DFT results

crystal; symmetry; theory; remark; result
LuSi; Cmcm; RPBE + Boltzmann transport; the same calculation in r2SCAN missed its lab check; "electron mean free path λ along a at 295 K, from the ρλ product and the phonon-limited resistivity 8.32 nm; b-axis electron mean free path at 295 K, ρλ/ρph 9.43 nm; electron mean free path λ along c at 295 K, from the ρλ product and the phonon-limited resistivity 7.67 nm; electron mean free path along [100], weighted by contribution to the current, at 295 K 8.43 nm; current-weighted electron mean free path along the b axis at 295 K 9.77 nm; λe along c (current-weighted, T = 295 K) 8.26 nm"
tetragonal Pt2Si; -; PBEsol + Boltzmann transport; the same calculation in r2SCAN missed its lab check; "electron mean free path λ along a at 295 K, from the ρλ product and the phonon-limited resistivity 37.0 nm; electron mean free path λ along c at 295 K, from the ρλ product and the phonon-limited resistivity 18.4 nm; electron mean free path along [100], weighted by contribution to the current, at 295 K 40.9 nm; λe along c (current-weighted, T = 295 K) 28.5 nm"
L12 ScPd3; -; r2SCAN + spin-orbit coupling + Boltzmann transport; the same calculation in r2SCAN missed its lab check; "λ_mfp at 295 K, from ρλ/ρe-ph 10.2 nm; λe (current-weighted, T = 295 K) 14.4 nm"
L12 NbRh3; -; r2SCAN + spin-orbit coupling + Boltzmann transport; the same calculation in r2SCAN missed its lab check; "λ_mfp at 295 K, from ρλ/ρe-ph 11.1 nm; λe (current-weighted, T = 295 K) 13.2 nm"
C40 NbSi2; -; RPBE + Boltzmann transport; the same calculation in r2SCAN missed its lab check; "electron mean free path λ along a at 295 K, from the ρλ product and the phonon-limited resistivity 4.62 nm; electron mean free path λ along c at 295 K, from the ρλ product and the phonon-limited resistivity 8.22 nm; electron mean free path along [100], weighted by contribution to the current, at 295 K 5.34 nm; λe along c (current-weighted, T = 295 K) 10.8 nm"
WRh3; P63/mmc; r2SCAN + spin-orbit coupling + Boltzmann transport; the same calculation in r2SCAN missed its lab check; "electron mean free path λ along a at 295 K, from the ρλ product and the phonon-limited resistivity 4.88 nm; electron mean free path λ along c at 295 K, from the ρλ product and the phonon-limited resistivity 4.21 nm; electron mean free path along [100], weighted by contribution to the current, at 295 K 6.65 nm; λe along c (current-weighted, T = 295 K) 5.60 nm"
CaPd5; P6/mmm; RPBE + Boltzmann transport; the same calculation in r2SCAN missed its lab check; "electron mean free path λ along a at 295 K, from the ρλ product and the phonon-limited resistivity 5.39 nm; electron mean free path λ along c at 295 K, from the ρλ product and the phonon-limited resistivity 3.99 nm; electron mean free path along [100], weighted by contribution to the current, at 295 K 6.58 nm; λe along c (current-weighted, T = 295 K) 4.66 nm"
Cr3Si-type Mo3Al; -; RPBE + Boltzmann transport; the same calculation in r2SCAN missed its lab check; "λ_mfp at 295 K, from ρλ/ρe-ph 6.29 nm; λe (current-weighted, T = 295 K) 6.77 nm"
CaPd2P2; I4/mmm; RPBE + Boltzmann transport; the same calculation in r2SCAN missed its lab check; "electron mean free path λ along a at 295 K, from the ρλ product and the phonon-limited resistivity 5.04 nm; electron mean free path λ along c at 295 K, from the ρλ product and the phonon-limited resistivity 7.76 nm; electron mean free path along [100], weighted by contribution to the current, at 295 K 6.02 nm; λe along c (current-weighted, T = 295 K) 8.22 nm"
L10 PtZn; -; r2SCAN + spin-orbit coupling + Boltzmann transport; the same calculation in r2SCAN missed its lab check; "electron mean free path λ along a at 295 K, from the ρλ product and the phonon-limited resistivity 32.9 nm; electron mean free path λ along c at 295 K, from the ρλ product and the phonon-limited resistivity 29.3 nm; electron mean free path along [100], weighted by contribution to the current, at 295 K 34.7 nm; λe along c (current-weighted, T = 295 K) 32.1 nm"
half-Heusler MgNiSb; -; r2SCAN + spin-orbit coupling + Boltzmann transport; the same calculation in r2SCAN missed its lab check; "λ_mfp at 295 K, from ρλ/ρe-ph 12.0 nm; λe (current-weighted, T = 295 K) 13.1 nm"
Al5Mo; R-3c; r2SCAN + Boltzmann transport; this method missed its lab check; "electron mean free path λ along a at 295 K, from the ρλ product and the phonon-limited resistivity 11.1 nm; electron mean free path λ along c at 295 K, from the ρλ product and the phonon-limited resistivity 9.85 nm; electron mean free path along [100], weighted by contribution to the current, at 295 K 12.0 nm; λe along c (current-weighted, T = 295 K) 11.6 nm"
9R Li; R-3m; PBEsol + Boltzmann transport; -; "electron mean free path λ along a at 295 K, from the ρλ product and the phonon-limited resistivity 9.43 nm; electron mean free path λ along c at 295 K, from the ρλ product and the phonon-limited resistivity 9.77 nm; electron mean free path along [100], weighted by contribution to the current, at 295 K 10.1 nm; λe along c (current-weighted, T = 295 K) 10.4 nm"
ScCu2Si2; I4/mmm; RPBE + Boltzmann transport; the same calculation in r2SCAN missed its lab check; "electron mean free path λ along a at 295 K, from the ρλ product and the phonon-limited resistivity 18.2 nm; electron mean free path λ along c at 295 K, from the ρλ product and the phonon-limited resistivity 16.0 nm; electron mean free path along [100], weighted by contribution to the current, at 295 K 19.3 nm; λe along c (current-weighted, T = 295 K) 16.3 nm"
Mo2CoB2; Immm; r2SCAN + spin-orbit coupling + Boltzmann transport; the same calculation in r2SCAN missed its lab check; "electron mean free path λ along a at 295 K, from the ρλ product and the phonon-limited resistivity 4.99 nm; b-axis electron mean free path at 295 K, ρλ/ρph 5.31 nm; electron mean free path λ along c at 295 K, from the ρλ product and the phonon-limited resistivity 5.14 nm; electron mean free path along [100], weighted by contribution to the current, at 295 K 5.30 nm; current-weighted electron mean free path along the b axis at 295 K 5.77 nm; λe along c (current-weighted, T = 295 K) 5.52 nm"
4H-Ag; P63/mmc; r2SCAN + spin-orbit coupling + Boltzmann transport; -; "electron mean free path λ along a at 295 K, from the ρλ product and the phonon-limited resistivity 43.2 nm; electron mean free path λ along c at 295 K, from the ρλ product and the phonon-limited resistivity 46.6 nm; electron mean free path along [100], weighted by contribution to the current, at 295 K 45.1 nm; λe along c (current-weighted, T = 295 K) 47.6 nm"